Simulation summary

C interstitial near the nitrided SiO2/4H-SiC interface on the polar (0001) and (000-1) faces, 1.8 Å into the amorphous SiO2 from interface 1, the Si face, (0001), of 4H-SiC against nitrided SiO2, bonded to 1 C + 1 H at charge +2, bonded to 1 C + 2 Si at charge -2; HSE06 hybrid DFT (remark: one site in one model); total spin magnetization in charge state -1: 1 μ_B; nearest-neighbor distance of the C atom, to C, charge state -1: 1.352 Å; q_IAO(C), charge state -1: -0.55 e; Hirshfeld spin on the main spin-bearing atom, Si, q = -1: 0.58 μ_B
amorphous In-Zn oxide (In:Zn = 5:1), O atom (bonded to 2 In and 2 Zn; 3.76 Å from the defect) at an O vacancy holding two H (charge +2; as one H on metal and a hydroxyl; the missing O was bonded to 3 In; nearest metals In at 2.0 Å, In at 2.1 Å, In at 2.3 Å, Zn at 3.4 Å and In at 3.6 Å); r2SCAN meta-GGA (remark: such values missed their lab check; a learned potential made the glass); NQCC C_Q for ¹⁷O: 1.33 MHz; electric-field-gradient (EFG) asymmetry η: 0.84
monoclinic HfO2(-111), initially bare, with O replaced by 2 Br at 3.1 per nm², recoil ejection of HfBr from the surface, single trajectory, E_recoil = 27.44 eV, HfBr with its bridging ligands kicked collectively along the outward normal, 4 Hf–O + 1 Hf–Br + 1 Br–Hf bonds to the surface, Hf depth 2.50 Å below the top atom, cell area 1.31 nm², 0 K, leaving fragment = kicked atoms + ligands still attached − any lost; r²SCAN molecular dynamics; μ of the departing fragment within its integration spheres at 101.82 fs: 0.00 μ_B; μ of the departing fragment within its integration spheres at 123.02 fs: 0.00 μ_B; μ of the departing fragment within its integration spheres at 148.61 fs: 0.02 μ_B; μ of the departing fragment within its integration spheres at 177.53 fs: 0.01 μ_B; μ of the departing fragment within its integration spheres at 210.26 fs: 0.00 μ_B; μ of the departing fragment within its integration spheres at 239.96 fs: 0.05 μ_B
a single Al adatom on bare MgO(100); transition-state theory on rev-vdW-DF2 with r²SCAN+rVV10's prefactor (remark: the same calculation in r2SCAN+rVV10 missed its lab check on barriers); surface-diffusion hop rate per path, lowest-barrier direction, 25 °C: 1.6e+06 s⁻¹; surface-diffusion hop rate per path, lowest-barrier direction, 100 °C: 3e+07 s⁻¹; surface-diffusion hop rate per path, lowest-barrier direction, 250 °C: 8.8e+08 s⁻¹; surface-diffusion hop rate per path, lowest-barrier direction, 400 °C: 5.7e+09 s⁻¹
amorphous In-Ga-Zn oxide (In:Ga:Zn = 2:3:1), O atom (bonded to 2 Ga; 1.59 Å from the defect) at interstitial H (charge +1; as a hydroxyl; nearest metals Ga at 2.5 Å, In at 2.6 Å, Zn at 2.7 Å, In at 2.8 Å and Ga at 2.8 Å); r2SCAN meta-GGA (remark: such values missed their lab check; a learned potential made the glass); NQCC C_Q for ¹⁷O: 3.81 MHz; electric-field-gradient (EFG) asymmetry η: 0.74
adsorbate-free Al(111), band of the C-H stretch of CH3 bonded to N (the lower in wavenumber of 2 such; one mode per cell) at the reacting site after the step SiMe3(NMe2) → SiMe3* + NMe2*, cell covering 1.1 square nanometres; r²SCAN+rVV10 (remark: not checked against measurements; the product may have lower forms); out-of-plane IR intensity per cell: 23 km/mol
surface-bound SiCl2 on (210)-oriented HfSi (silicon termination, axial lengths b < c < a); detailed balance with unit sticking on r²SCAN+rVV10//rev-vdW-DF2 (remark: the same calculation in rev-vdW-DF2 missed its lab check on binding energies); log10(kd/s⁻¹) for desorption at 200 °C: -12.6; log10(kd/s⁻¹) for desorption at 300 °C: -7.5; log10(kd/s⁻¹) for desorption at 400 °C: -4.0
interfacial Zr in the Mo(110)/N-TiN(111) coincidence interface (N-terminated TiN), 1 solute per 0.98 nm², 14:13 surface unit cell match, twist angle 0.8°, TiN strain 0.2% and -2.7%; RPBE (remark: not checked against measurements; an idealized interface, with no sites tried inside the TiN); segregation energy at the preferred site with respect to the substitutional position in bulk Mo (negative = exothermic): -1.38 eV
wurtzite GaN (P63mc), B on Ga's site next to F on N's site, charge +1, spin 1/2, about C1 symmetry, nucleus: Ga with 4 N at 1.93 to 1.96 Å, 3.15 Å from the atom with the most spin; r²SCAN on HSE06 geometries (remark: this charge is never the stable one; the isotropic part lacks core polarization; in a test radical the isotropic part was over 25% off the all-electron value); isotropic hyperfine parameter a(⁶⁹Ga): 98.7 MHz; Ga-69 dipolar hyperfine constant A_dip (A∥ = A_iso + 2A_dip): 3.60 MHz
α-cristobalite SiO2(101) with a single-silanol density of 4.9 nm⁻², reaction Ga-O-H* + Ti(OMe)4 → Ga-O-Ti(OMe)3* + MeOH (next cycle's ligand exchange; following O-H* + GaMe3 → O-GaMe2* + CH4 and then O-GaMe2* + H2O → O-GaMe(OH)* + CH4 and then O-GaMe(OH)* + H2O → O-Ga(OH)2* + CH4; the grafted Ga is bonded to one O and one OH of the surface), calculated in a cell of 1.63 square nanometers; r²SCAN+rVV10 (remark: the reference surface relaxed to a lower form; the starting fragment isn't quite the equation's; charges from the smooth valence density); Bader charge on the reacting Ti atom in the transition state: 2.27 e
layered hexagonal (held flat) Al0.67Sc0.33N with C on 4.17% of the anion sites and O on 4.17% of the anion sites, stress-free, one quasi-random Al32Sc16C2N44O2 cell; DFT (PBEsol) (remark: not checked against measurements); cell length a: 3.429 Å; cell parameter c: 4.312 Å
second transition state in the aqueous cleavage of the Hf-N bond of HfF3-NHHf(OH)3 (a cluster model of the oxidised surface of a nitride of Hf) by HF with H3O⁺, 3 further explicit waters, etchant at 1 mol/L, its parts already together, a path on which the metal first binds the new group; at this point: Hf-N breaks; ωB97M-V/SMD//B3LYP-D4; Hf-N Wiberg bond order (bond to the leaving group): 0.11; intrinsic atomic orbital partial charge on the central hafnium atom: 1.89 e; partial charge on the leaving nitrogen from intrinsic atomic orbital analysis: -0.97 e
O vacancy with added H near the SiO2/Si(001) interface (model 3), distance from interface 1 into the Si: 0.3 Å; TASK (remark: one site in one model; the same calculation in HSE06 missed its lab check); +1/-1 CTL with respect to the VBM of Si: 0.56 eV
tungsten (W) (Im-3m, #229), ordered alloy with Bi substituting for 1 of 16 W atoms, W15Bi (Pm-3m), neutral cell, [100] uniaxial tension with lateral and shear stresses relaxed; r2SCAN meta-GGA; volume strain εV in tension at ε = 1%: 0.4 %; volume strain εV in tension at ε = 2.5%: 0.9 %; volume strain εV in tension at ε = 5%: 1.8 %; volume strain εV in tension at ε = 7.5%: 2.6 %; volume strain εV in tension at ε = 10%: 3.2 %; volume strain εV in tension at ε = 12.5%: 3.7 %
Sr- and W-codoped o-Hf0.5Zr0.5O2 (Pca2₁), Sr at 3.12% and W at 3.12% of the cation sublattice, stress-free boundary conditions, one quasirandom Hf15Zr15SrWO64 simulation cell, whole-cell polarization switching that swaps polar and spacer layers; r²SCAN+rVV10; mean anion displacement between the two polarization states, relative to the cations: 0.566 Å; Z* of an anion averaged over its travel: -1.96 e
BCl2 on the (100) surface of rhodium; rev-vdW-DF2 (remark: some starts fell apart, so it may be short-lived); shortest adsorbate-to-substrate B–Rh bond distance: 2.09 Å; shortest adsorbate-to-substrate Cl–Rh bond distance: 2.47 Å; max. Cl-B bond length (adsorbate): 2.01 Å